Computed values

formula	symmetry	system	theory	remark	result
MgZnS2	P-4m2	at 600 K	r2SCAN	-	frequency at which the normalised accumulated lattice thermal conductivity for 100 nm crystallites reaches 50% 79 1/cm; frequency at which the normalised accumulated lattice thermal conductivity for 100 nm crystallites reaches 90% 154 1/cm
InAl2Sb3	Cc	-	r2SCAN + spin-orbit coupling	The undoped crystal's own electrons and holes change the coefficient by 10 μV/K or more up to 10¹⁸ per cm³ at 900 K, and the second set's often at heavier doping and lower temperature too. Those values hang on the gap, and on giving electrons and holes the same relaxation time. r2SCAN usually makes a gap too narrow. HSE06 gives these bands a gap of 1.39 eV	Seebeck coefficient S (undoped, DOS scattering, 600 K) 204 μV K⁻¹; Seebeck coefficient S (undoped, DOS scattering, 900 K) 200 μV K⁻¹
CoPt2O6	P-31m	at 300 K	r2SCAN+U	metallic, and in good metals electrons carry most of the heat; the lattice part leaves out scattering by electrons, so may be too high	phonon thermal conductivity (κph) 21 W/(m K); lattice thermal conductivity without isotope scattering 21 W/(m K); phonon thermal conductivity for a grain size of 100 nm 12 W/(m K); lattice contribution to the thermal diffusivity 7.2 mm²/s; volumetric heat capacity at constant volume 2.86 MJ/(m³ K); specific-heat-weighted anharmonic phonon linewidth in percent of frequency 0.63
Ag₂GeS₃	No. 36	p-type transport	HSE06 + spin-orbit coupling	-	thermopower S with 1e+18 carriers/cm³ at 300 K 558 μV K⁻¹; thermopower S with 1e+19 carriers/cm³ at 300 K 360 μV K⁻¹; thermopower S with 1e+20 carriers/cm³ at 300 K 170 μV K⁻¹; thermopower S with 1e+21 carriers/cm³ at 300 K 58 μV K⁻¹
ordered Hg₀.₅Zn₀.₅S	No. 31	-	r2SCAN	-	index of refraction for a-polarized light 2.635; refractive index nb (E ∥ b) 2.713; index of refraction for c-polarized light 2.642
SmNaSe₂	No. 166	n-type conduction	HSE06	-	thermopower S with 1e+18 carriers/cm³ at 600 K -607 μV K⁻¹; thermopower S with 1e+19 carriers/cm³ at 600 K -409 μV K⁻¹; thermopower S with 1e+20 carriers/cm³ at 600 K -218 μV K⁻¹; thermopower S with 1e+21 carriers/cm³ at 600 K -74 μV K⁻¹
Cu(C₄H₄N₂)(SCN)	No. 4	-	r2SCAN+rVV10 and r2SCAN	-	elastic constant C11 26.8 GPa; elastic constant C12 8.5 GPa; elastic constant C13 15.7 GPa; elastic constant C22 59.2 GPa; elastic constant C23 13.9 GPa; elastic constant C33 32.2 GPa
24R-SiC	-	at 600 kelvin	r2SCAN	-	wavenumber below which vibrational modes carry 50% of the heat current 197 1/cm; wavenumber below which vibrational modes carry 90% of the heat current 396 1/cm